## MoS₂, chlorine-on-sulfur substitution in a sheet, x_Cl = 7.14%
HSEsol results
remark: doubtful
work function: 4.39 eV